{"formula": "HfTiGe2Si2", "sg": "C2", "case": "(100) slab, 8.7-Å-thick slab", "xc": "PBEsol", "work function [eV]": 4.17}
{"formula": "Zr2CoP", "sg": "P21/m", "case": "(010) surface, 5.5 Å film", "xc": "RPBE", "density of states N(E) averaged over approximately EF ± 0.2 eV [states/eV per atom]": 0.995}
{"formula": "Ru2Al3", "sg": "I4/mmm", "case": "(001) slab, 21.4-Å-thick slab", "xc": "PBE", "remark": "doubtful: it includes the strain energy of another functional's geometry", "surface energy [J/m^2]": 1.32}
{"formula": "HfTiN2", "sg": "Pmmn", "case": "(001) surface, 15.8 Å film", "xc": "r²SCAN+D3(BJ)-ATM", "work function [eV]": 3.87}
{"formula": "tetragonal magnesium fluoride", "case": "fluorine-site hydrogen (HF), 1 in every 16 substituted", "xc": "PBE+D3(BJ)", "remark": "doubtful: it includes the strain energy of another functional's geometry", "substitution energy [eV]": 5.04}
{"formula": "Hf3SnS6Se2", "case": "sheet", "xc": "rev-vdW-DF2", "remark": "doubtful: it includes the strain energy of another functional's geometry", "formation energy from the elements [eV/atom]": -1.25}
{"formula": "Zn6S2Se3Te", "sg": "P3m1", "case": "Sb substituting for Se (site 1 of 3), 1 in 9", "xc": "PBEsol+D3(BJ)", "remark": "doubtful", "net spin magnetic moment per cell [Bohr magnetons]": 0.132, "largest atomic spin magnetic moment [Bohr magnetons]": 0.024}
{"formula": "PtNiAl2", "sg": "Pmn21", "case": "(100) surface, 6.2 Å film", "xc": "PBE", "mean distance to the closest neighbouring atom [angstrom]": 2.473, "geometric slab thickness excluding atomic radii [angstrom]": 4.116, "closest atom–atom distance [angstrom]": 2.430}